bare amorphous Al2O3 surface, ligand transfer O* + CF4 → O-CF3* + F*, which hands F to a top Al atom (originally bonded to 3 O), surface area of 1.11 nm² per cell by HSE06-D3(BJ)//r²SCAN+rVV10 (remark: not checked against measurements; one patch of a glass that a learned potential made) → Ea from the adsorbed state 1.78 eV, relative energy of the transition state, with the separated reactants as zero 1.57 eV, reverse barrier 3.90 eV, effective activation energy Ea,eff (largest uphill climb from any state to a later one) 1.78 eV
clean Ge(100)-p(2×2) with buckled dimers, reaction Ti(NMe2)3* → Ti(NMe2)2* + NMe2* (further dissociation; following Ti(NMe2)4 → Ti(NMe2)3* + NMe2*; the grafted Ti is bonded to one Ge of the surface), A = 1.28 nm² per surface cell by RPBE//r²SCAN+rVV10 (remark: not checked against measurements; the reference surface isn't in its lowest form) → activation energy 3.02 eV, reverse barrier 0.11 eV
otherwise clean AlN(10-10), reaction GaCl2* → GaCl* + Cl* (decomposition of an adsorbed fragment; the group's Cl moves to a surface Al atom that is three or more bonds from its site, and its Ga atom bonds to a surface N atom that is two bonds from its site) at two bonded surface atoms (Al-H and N-GaCl2), in-plane supercell area of 1.23 nm² by r²SCAN+rVV10 (remark: this method missed its lab check on barriers; the surface rearranged as it relaxed) → barrier height relative to the starting point of the path 0.19 eV, reverse barrier 0.00 eV
α-cristobalite SiO2(101) with 4.9 single Si-OH groups per nm², reaction O-Ni(C5H5)* + H2O + H2O → O-Ni(OH)* + CpH + H2O (co-reactant's ligand exchange; following O-H* + NiCp2 → O-Ni(C5H5)* + CpH; the grafted Ni is bonded to one O of the surface), A = 1.63 nm² per surface cell by HSE06-D3(BJ)//r²SCAN+rVV10 (remark: r2SCAN+rVV10 missed its lab check on barriers; a higher saddle may lie on the way; a spin crossing wasn't calculated; the path was followed in a higher electronic state) → Ea from the adsorbed state 2.27 eV, ΔE‡ measured from the infinitely separated reactants 0.59 eV, reverse activation barrier measured from the adsorbed final state 0.56 eV, Ea,overall incl. desorption (largest energy increase from any state to a later one) 2.38 eV
amorphous Si3N4 surface terminated with 4.3 NH2 and 4.3 NH per nm², etch step (*N)3Si(OH) + H2O(g) → (*N)2Si(OH)2 + *NH (H2O breaking the Si-N back bond), at the Si atom initially bonded to one O (1.65 Å) and three N (1.74, 1.75, 1.77 Å), 1.77 Å bond cleaved, 1.16 nm² surface cell by rev-vdW-DF2//r²SCAN+rVV10 (remark: r2SCAN+rVV10 missed its lab check on barriers; a lower path may exist; its edge-sharing tetrahedra may be unusually reactive; one patch of a glass that a learned potential made; one site of one small amorphous model; the surface is metastable, as it has a lower form) → Ea (from the adsorbed state) 2.14 eV, transition-state energy minus the sum of the isolated reactant energies 1.55 eV, reverse barrier 0.91 eV
amorphous WO3, reaction W-O + H2O → W-OH + H-O of one molecule with one W-O bond, at one 1.94 Å bond picked as typical, with the attacked W bonded to 6 O, and the leaving O to 2 W at an angle of 121° to the bond by r²SCAN on r²SCAN+rVV10 geometries (remark: barely checked against measurements; a learned potential made the glass; other bonds change too; its cells are open ones, with large voids; probably about 0.2 eV too low, to judge by coupled cluster on molecules; the search is unsure in glasses with a metal; the highest of 2 saddles; includes the molecule's move from another atom, where it may react more easily; a higher saddle may lie on the way) → activation energy Ea from the lowest-energy pre-reaction state at the bond 1.46 eV
hexagonal La2O3(0001) hydroxylated to 10.0 OH/nm², reaction OH* + N2H4 → NHNH2* + H2O (surface group's replacement), A = 1.20 nm² per surface cell by ωB97M-V//r²SCAN+rVV10 (remark: not checked against measurements; the barrier may be largely the molecule's release from another site; the saddle may be that of another motion) → Ea from the adsorbed state 1.33 eV, ΔE‡ measured from the infinitely separated reactants 0.50 eV, reverse activation barrier measured from the adsorbed final state 0.18 eV, Ea,overall incl. desorption (largest energy increase from any state to a later one) 1.61 eV
bare TiO2 anatase (101), reaction Sn(NMe2)4 → Sn(NMe2)3* + NMe2* (dissociative adsorption), in-plane supercell area of 1.16 nm² by r²SCAN+rVV10 (remark: this method missed its lab check on barriers; crowded by its periodic images) → activation energy Ea measured from the adsorbed state 0.14 eV, energy of the activated complex with the isolated reactants taken as zero -2.44 eV, reverse barrier 0.05 eV, maximum cumulative rise in energy from any state to a later one on the reaction profile, net of any dips 0.14 eV
hydroxylated monoclinic HfO2(001), with 7.6 bridging OH per nm², reaction O-H* + Ta(NMe2)5 → O-Ta(NMe2)4* + HNMe2 (first ligand exchange), 1.06 nm² cell by r²SCAN+rVV10 (remark: this method missed its lab check on barriers; crowded by its periodic images) → Ea from the adsorbed state 0.11 eV, ΔE‡ measured from the infinitely separated reactants -1.10 eV, reverse activation barrier measured from the adsorbed final state 0.16 eV
GaAs(110), with one OH on each top Ga and one H on each top As, reaction O-H* + ZnEt2 → O-ZnEt* + C2H6 (first ligand exchange), 1.35 nm² cell by HSE06-D3(BJ)//r²SCAN+rVV10 (remark: r2SCAN+rVV10 missed its lab check on barriers) → Ea from the adsorbed state 0.80 eV, ΔE‡ measured from the infinitely separated reactants -0.09 eV, reverse activation barrier measured from the adsorbed final state 1.59 eV, Ea,overall incl. desorption (largest energy increase from any state to a later one) 0.80 eV
H-covered Ge(001)-2×1, reaction Si3H8(g) + H* → Si2H5* + SiH4(g) (exchange with a surface group; the molecule's Si atom gives one of its own H atoms to the leaving group, and takes the surface's) at a surface Sn atom next to Ge, 2.56 nm² cell by rev-vdW-DF2//r²SCAN+rVV10 (remark: not checked against measurements; a lower path may exist) → Ea from the adsorbed state 1.63 eV, ΔE‡ measured from the infinitely separated reactants 1.19 eV, reverse activation barrier measured from the adsorbed final state 1.95 eV, Ea,overall incl. desorption (largest energy increase from any state to a later one) 1.63 eV
LaF3(0001) facet, ligand transfer F* + AlH(CH3)2 → H* + AlF(CH3)2, which hands H to a top La atom (originally bonded to 9 F), surface area of 1.33 nm² per cell by HSE06-D3(BJ)//r²SCAN+rVV10 (remark: r2SCAN+rVV10 missed its lab check on barriers; a higher saddle may lie on the way; a lower path may exist; other bonds change too; the barrier may be largely the molecule's release from another site; the saddle may be that of another motion) → Ea from the adsorbed state 0.88 eV, relative energy of the transition state, with the separated reactants as zero -0.98 eV, reverse reaction barrier with the products still adsorbed 0.31 eV, Ea,overall (largest rise from any state to a later one, incl. desorption) 2.32 eV
Au(111) with 3.4 F per nm² on its terrace, etch step *AuF + *F → AuF2(g) (the Au is an adatom, and takes F from the terrace), 1.16 nm² cell by rev-vdW-DF2//r²SCAN+rVV10 (remark: not checked against measurements) → Ea from an intermediate 0.28 eV, reverse reaction barrier with the products still adsorbed 0.85 eV
GaN(0001):Cl (3 Cl per 4 top Ga), ligand transfer Cl* + Hacac → acac* + HCl, which hands acac to a top Ga atom (originally bonded to 3 N and 2 Cl), surface area of 1.05 nm² per cell by r²SCAN+rVV10 (remark: this method missed its lab check on barriers; a higher saddle may lie on the way; other bonds change too; the polar slab has an unscreened field) → Ea from the adsorbed state 0.84 eV, relative energy of the transition state, with the separated reactants as zero 0.39 eV, reverse reaction barrier with the products still adsorbed 0.30 eV
hydroxylated In2O3 (bixbyite) (111), 3.4 bridging OH/nm^2, reaction O-H* + Ti(NMe2)4 → O-Ti(NMe2)3* + HNMe2 (first ligand exchange), A = 1.78 nm² per surface cell by HSE06-D3(BJ)//r²SCAN+rVV10 (remark: r2SCAN+rVV10 missed its lab check on barriers; a barrierless path may exist; a lower path may exist; other bonds change too) → Ea from the adsorbed state 0.34 eV, ΔE‡ measured from the infinitely separated reactants -1.35 eV, reverse activation barrier measured from the adsorbed final state 1.26 eV, Ea,overall incl. desorption (largest energy increase from any state to a later one) 0.55 eV
C(100)-(2×1):H diamond with one H per dimer C, etch step (*C)2(*CH)CH + HCl(g) → (*C)2(*CH)CCl + H2(g) (HCl replacing H), simulation cell of 1.01 nm² by HSE06-D3(BJ)//r²SCAN+rVV10 (remark: r2SCAN+rVV10 missed its lab check on barriers) → Ea (from the adsorbed state) 3.47 eV, transition-state energy minus the sum of the isolated reactant energies 3.32 eV, E(TS) − E(adsorbed products) 2.73 eV, effective activation energy Ea,eff (largest rise from any state to any subsequent state, desorption included) 3.47 eV